{"compound": "hexagonal lanthanum oxide", "system": "C_O, net spin 1 μB at charge +3 and 2 μB at charge +2, in a metastable form at charge +2", "method": "r²SCAN", "remark": "one charge is never the lowest (negative U); from an extrapolated curve; such values missed their lab check", "relaxation energy (charge +2, from the geometry of charge +3) [eV]": 1.00, "Huang Rhys factor (charge +2, from the geometry of charge +3)": 44}
{"compound": "cubic yttrium oxide", "space_group": "Ia-3, no. 206", "system": "Ge_Y, on the Y site with 6 O neighbours at a mean 2.28 Å, net spin 1 μB at charge -2 and 0 μB at charge -3", "method": "r²SCAN", "remark": "such values missed their lab check", "relaxation energy (charge -2, from the geometry of charge -3) [eV]": 0.87, "Huang Rhys factor (charge -2, from the geometry of charge -3)": 21, "effective phonon energy (charge -2, along the -2/-3 configuration coordinate) [meV]": 33, "relaxation energy (charge -3, from the geometry of charge -2) [eV]": 0.83, "Huang Rhys factor (charge -3, from the geometry of charge -2)": 21, "effective phonon energy (charge -3, along the -2/-3 configuration coordinate) [meV]": 32}
{"compound": "monoclinic HfO2", "space_group": "P21/c", "system": "La on Hf's site next to Zr on Hf's site, net spin 2 μB at charge +1 and 1 μB at charge 0", "method": "DD-r2SCAN", "remark": "from an extrapolated curve; such values missed their lab check", "relaxation energy (charge +1, from the geometry of charge 0) [eV]": 1.01, "Huang Rhys factor (charge +1, from the geometry of charge 0)": 24}
{"compound": "rutile titanium dioxide", "system": "Pd_Ti, net spin 1 μB at charge +1 and 0 μB at charge 0", "method": "HISS", "remark": "the same atoms are lower as another defect; depends on the cell's size; from an extrapolated curve; such values missed their lab check", "relaxation energy (charge +1, from the geometry of charge 0) [eV]": 1.28, "Huang Rhys factor (charge +1, from the geometry of charge 0)": 33}
{"compound": "4H-silicon carbide", "system": "Zn_Si, on the hexagonal site of Si, net spin 3 μB at charge +1 and 2 μB at charge 0", "method": "DD-r2SCAN", "remark": "the spin is unsure; such values missed their lab check", "relaxation energy (charge +1, from the geometry of charge 0) [eV]": 0.31, "Huang Rhys factor (charge +1, from the geometry of charge 0)": 5.9, "effective phonon energy (charge +1, along the +1/0 configuration coordinate) [meV]": 42, "relaxation energy (charge 0, from the geometry of charge +1) [eV]": 0.34, "Huang Rhys factor (charge 0, from the geometry of charge +1)": 6.2, "effective phonon energy (charge 0, along the +1/0 configuration coordinate) [meV]": 46}
{"compound": "cubic boron arsenide", "space_group": "F-43m, no. 216", "system": "Ti_B, net spin 0 μB at charge +1 and 1 μB at charge 0, in a metastable form at charge 0", "method": "HISS", "remark": "it has rearranged away from the named sites; such values missed their lab check", "relaxation energy (charge +1, from the geometry of charge 0) [eV]": 0.18, "Huang Rhys factor (charge +1, from the geometry of charge 0)": 9.6, "effective phonon energy (charge +1, along the +1/0 configuration coordinate) [meV]": 18, "relaxation energy (charge 0, from the geometry of charge +1) [eV]": 0.08, "Huang Rhys factor (charge 0, from the geometry of charge +1)": 5.1, "effective phonon energy (charge 0, along the +1/0 configuration coordinate) [meV]": 15}
{"compound": "zinc-blende SiGe", "space_group": "F-43m", "system": "C on Si's site next to a vacancy of Ge, an ordered alloy, net spin 1 μB at charge -1 and 0 μB at charge -2", "method": "r²SCAN", "remark": "the same atoms are lower as another defect; such values missed their lab check", "relaxation energy (charge -1, from the geometry of charge -2) [eV]": 0.14, "Huang Rhys factor (charge -1, from the geometry of charge -2)": 5.9, "effective phonon energy (charge -1, along the -1/-2 configuration coordinate) [meV]": 24, "relaxation energy (charge -2, from the geometry of charge -1) [eV]": 0.11, "Huang Rhys factor (charge -2, from the geometry of charge -1)": 5.0, "effective phonon energy (charge -2, along the -1/-2 configuration coordinate) [meV]": 21}
{"compound": "tetragonal HfSiO4 (hafnium silicate)", "space_group": "I41/amd, no. 141", "system": "Sn_Hf, net spin 0 μB at charge 0 and 1 μB at charge -1", "method": "HSE06", "remark": "one charge is never the lowest (negative U); such values missed their lab check", "relaxation energy (charge 0, from the geometry of charge -1) [eV]": 1.40, "Huang Rhys factor (charge 0, from the geometry of charge -1)": 25, "effective phonon energy (charge 0, along the 0/-1 configuration coordinate) [meV]": 50, "relaxation energy (charge -1, from the geometry of charge 0) [eV]": 1.42, "Huang Rhys factor (charge -1, from the geometry of charge 0)": 27, "effective phonon energy (charge -1, along the 0/-1 configuration coordinate) [meV]": 47}
{"compound": "diamond-cubic germanium", "space_group": "Fd-3m, no. 227", "system": "C_Ge–C_Ge, net spin 0 μB at charge 0 and 1 μB at charge -1", "method": "HISS", "remark": "a lower electronic state was found; the pair isn't bound at some charges; from an extrapolated curve; such values missed their lab check", "relaxation energy (charge -1, from the geometry of charge 0) [eV]": 1.52}
{"compound": "alpha-quartz silica", "system": "Vac_O–Vac_O, net spin 1 μB at charge +3 and 0 μB at charge +2, in a metastable form at charge +2", "method": "HSE06", "remark": "one charge is never the lowest (negative U); an unsure charge correction; such values missed their lab check", "relaxation energy (charge +3, from the geometry of charge +2) [eV]": 1.83, "relaxation energy (charge +2, from the geometry of charge +3) [eV]": 2.76}
{"compound": "cubic boron nitride", "system": "N_B, net spin 0 μB at charge 0 and 1 μB at charge -1", "method": "HISS", "remark": "a lower electronic state was found; such values missed their lab check", "relaxation energy (charge 0, from the geometry of charge -1) [eV]": 2.41, "Huang Rhys factor (charge 0, from the geometry of charge -1)": 23, "effective phonon energy (charge 0, along the 0/-1 configuration coordinate) [meV]": 102, "effective phonon energy (charge -1, along the 0/-1 configuration coordinate) [meV]": 80, "emission width at 0 K (hole capture at charge -1) [eV]": 0.71}
{"compound": "α-Al2O3", "space_group": "R-3c", "system": "C on O's site next to a vacancy of O, net spin 0 μB at charge +2 and 1 μB at charge +1, in a metastable form at charge +1", "method": "HISS", "remark": "it has rearranged away from the named sites; a lower electronic state was found; such values missed their lab check", "relaxation energy (charge +2, from the geometry of charge +1) [eV]": 2.18, "Huang Rhys factor (charge +2, from the geometry of charge +1)": 37, "effective phonon energy (charge +2, along the +2/+1 configuration coordinate) [meV]": 54, "relaxation energy (charge +1, from the geometry of charge +2) [eV]": 3.39, "Huang Rhys factor (charge +1, from the geometry of charge +2)": 62, "effective phonon energy (charge +1, along the +2/+1 configuration coordinate) [meV]": 51}